free-standing (001) slab of polar orthorhombic (Pca21) ZrO2 with 6 cation layers, polar axis along c, 1 × (O → 2 Cl) per face per 27 Å² cell, face polarity as cut; r²SCAN+rVV10 (remark: not checked against measurements; the film left that phase as it relaxed, and what it became depends on the search; the k-mesh can miss a band edge); ionisation energy (polarization's positive face) 7.80 eV; ionisation energy (polarization's negative face) 7.81 eV; electron affinity (polarization's positive face) 4.56 eV; electron affinity (polarization's negative face) 4.56 eV; calculated band gap (counting any surface states) 3.25 eV
Σ89 (850)[001] symmetric tilt grain boundary in fcc Al; r2SCAN (remark: not checked against measurements); work of separation to the crystal's plain, relaxed faces 1.69 J/m²; work of cleaving the perfect crystal on the boundary's planes 2.32 J/m²